First-principles data

Q: What does r2SCAN+U+rVV10 give for SrVI4 (C2/m)?
A: The monolayer EA is 3.25 eV, the net magnetic moment of the monolayer is 3 μB per formula unit, the overall nucleus-to-nucleus thickness of the 2D sheet is 3.58 Å, the basal spacing of the crystal is 6.81 Å and the shortest distance between atoms in adjacent layers is 4.23 Å.

Task: estimate the r2SCAN+rVV10 result for PdTeICl (P-1).
Answer: monolayer EA 5.39 eV, overall nucleus-to-nucleus thickness of the 2D sheet 6.53 Å, basal spacing of the crystal 7.64 Å and shortest distance between atoms in adjacent layers 3.57 Å

Q: What does r2SCAN+rVV10 give for CuTe2Cl (P2_1/c)?
A: The monolayer EA is 4.19 eV, the overall nucleus-to-nucleus thickness of the 2D sheet is 2.78 Å, the basal spacing of the crystal is 5.36 Å and the shortest distance between atoms in adjacent layers is 3.37 Å.